- alpha-quartz GeO2 (space group P3121), F on O's site next to a vacancy of Ge, charge 0, spin 1/2, about C1 symmetry, nucleus: F with 1 Ge at 1.71 Å, part of the defect, 2.91 Å from the atom with the most spin: PBEsol on HSE06 geometries (remark: in a test radical the isotropic part was over 25% off the all-electron value) ¹⁹F isotropic hyperfine interaction A_iso -1.76 MHz, axial component b of the fluorine-19 hyperfine interaction (A∥ = a_iso + 2b) 3.86 MHz
- hafnon (HfSiO4), substitutional F on the O site next to a Si-on-Hf antisite defect, charge 0, spin 1/2, about C1 symmetry, nucleus: F with 1 Si at 1.62 Å and 1 Hf at 2.43 Å, part of the defect, 2.78 Å from the atom with the most spin: PBEsol on HSE06 geometries (remark: in a test radical the isotropic part was over 25% off the all-electron value) ¹⁹F isotropic hyperfine interaction A_iso 241 MHz, axial component b of the fluorine-19 hyperfine interaction (A∥ = a_iso + 2b) 19.6 MHz